| Crystal | Symmetry | Functional | Remark | ΔEf [eV atom⁻¹] |
|---|---|---|---|---|
| CuCo4W | F-43m | LDA | doubtful: it includes the strain energy of another functional's geometry | 0.04 |